Within MACE-MPA-0 (machine-learned potential), NiPt<sub>5</sub>Cu<sub>4</sub>Ga<sub>2</sub> (space group No. 12) is found to have a VRH shear modulus G of 63.37 GPa, a Hill-averaged Young's modulus of 170.1 GPa, a maximum zone-centre vibrational frequency of the computational cell of 216.8 cm⁻¹, an enthalpy of mixing ΔH<sub>mix</sub> from the Cmmm end members Ni<sub>3</sub>Cu<sub>2</sub>Ga and Pt<sub>3</sub>Cu<sub>2</sub>Ga of -2.785 meV per atom, a ν (Hill average) of 0.342 and an aggregate compressional wave velocity V<sub>P</sub> of 4.288 km s⁻¹.
Within LDA, Hf<sub>2</sub>N<sub>2</sub>Se (space group No. 164) (remark: doubtful: it includes the strain energy of another functional's geometry) is found to have an E<sub>form</sub> of -1.90 eV atom⁻¹.
monoclinic NO<sub>2</sub> (2 GPa) was studied in HSE06+D3, where its theoretical band gap equals 4.23 eV.
Sc2FeAuC (space group P4/mmm) (at 4 GPa) was studied in r²SCAN (remark: without LO-TO splitting), where its top zone-centre optical mode equals 851 cm⁻¹.
RhPtAl<sub>2</sub> (space group No. 123) was studied in r²SCAN, where its aggregate shear-wave velocity V<sub>S</sub> equals 2.922 km s⁻¹ and its elastic Debye temperature θ<sub>D</sub> equals 405.7 K.
Cd<sub>2</sub>ZnS<sub>2</sub>Te (space group No. 119) was studied in PBEsol, where its single-crystal elastic constant C33 equals 70.41 GPa, its single-crystal elastic constant C44 equals 19.20 GPa, its ν (Hill average) equals 0.365, its aggregate compressional wave velocity V<sub>P</sub> equals 3.928 km s⁻¹, its aggregate shear-wave velocity V<sub>S</sub> equals 1.811 km s⁻¹ and its elastic Debye temperature θ<sub>D</sub> equals 206.2 K.
Within HSE03, ZrNb3C3 (space group R3m) is found to have a theoretical band gap of 0.00 eV.
Within r²SCAN+rVV10, Heusler Co<sub>2</sub>MnTi (space group No. 225) (remark: doubtful) is found to have an E<sub>form</sub> of -0.42 eV atom⁻¹.
Sr<sub>2</sub>Ru<sub>4</sub>Si<sub>3</sub>Ge (space group No. 38) (10 GPa) was studied in optB86b-vdW, where its mean density of states in a window of roughly ±0.2 eV centred on E<sub>F</sub> equals 0.365 states/eV per atom.
Within PBEsol, KSmTe<sub>2</sub> (space group No. 166) is found to have an E<sub>form</sub> of -1.28 eV atom⁻¹.
Within PET-OMat-S (machine-learned potential), monoclinic Gd2O3 (space group C2/m) is found to have a lowest q = 0 optical phonon frequency ν<sub>opt</sub> (minus sign if imaginary) of 64.30 cm⁻¹.
2H-Si<sub>0.5</sub>Ge<sub>0.5</sub> (+1.2% isotropic strain within the (0001) plane) was studied in HSE06, where its theoretical direct gap E<sub>g</sub>,dir equals 0.916 eV.
CaLaIr (space group No. 107) was studied in r²SCAN, where its crystal density equals 7.095 g/cc, its mean nearest-neighbour distance equals 2.989 Å, its cell parameter a equals 3.561 Å, its c-axis lattice parameter equals 13.70 Å and its avg. NN distance at the Ir site (8 neighbors) equals 3.013 Å.
AlVO<sub>4</sub> (space group No. 13) was studied in PBEsol, where its static relative permittivity equals 33.3.
Sr<sub>2</sub>SnS<sub>3</sub>Se (space group No. 40) was studied in PBEsol0+SOC, where its theoretical band gap equals 3.87 eV.
Within HISS+SOC, InGa<sub>3</sub>AsSb<sub>3</sub> (space group No. 8) is found to have a mean density of states in a window of roughly ±0.2 eV centred on E<sub>F</sub> of 0.340 states/eV per atom.
Within PBEsol, Cs<sub>2</sub>ScLuS<sub>4</sub> (space group No. 164) is found to have a CBM effective mass of 0.54 m0.
Li2Bi2O2SSe (space group P4mm) was studied in r²SCAN+rVV10, where its lowest q = 0 optical phonon frequency ν<sub>opt</sub> (minus sign if imaginary) equals 44.03 cm⁻¹.
Within HISS, Mn2FeZn (space group P4/mmm) (remark: doubtful: it relaxed to a cell whose proportions differ from the given one's by over 8%) is found to have an atomic volume of 15.2 Å3/atom.
Within LDA, La<sub>2</sub>MgZnN (space group No. 123) (4.5 GPa) is found to have a mean density of states in a window of roughly ±0.2 eV centred on E<sub>F</sub> of 0.656 states/eV per atom.
Pb3MgSe4 (space group R-3m) was studied in r²SCAN (remark: without LO-TO splitting), where its top zone-centre optical mode equals 232 cm⁻¹.
Within r²SCAN, IrRhPt<sub>10</sub> (space group No. 139) (4.5 GPa) is found to have a lowest q = 0 optical phonon frequency ν<sub>opt</sub> (minus sign if imaginary) of 51.00 cm⁻¹.
TaNb2N (space group C2/m) was studied in MACE-MPA-0 (machine-learned potential), where its lowest q = 0 optical phonon frequency ν<sub>opt</sub> (minus sign if imaginary) equals 99.85 cm⁻¹.
In3SbTe2 (space group Immm) (at 0.5 GPa) was studied in PBEsol, where its mean density of states in a window of roughly ±0.2 eV centred on E<sub>F</sub> equals 0.287 states/eV per atom.